a-Al<sub>0.9</sub>Y<sub>0.1</sub>O<sub>0.91</sub>N<sub>0.39</sub>/GaN by r²SCAN with hybrid band edges (remark: a learned potential made the glass; this method failed a lab check: barrier for electrons) => conduction-band edge of Al<sub>0.9</sub>Y<sub>0.1</sub>O<sub>0.91</sub>N<sub>0.39</sub> above that of GaN 1.806 eV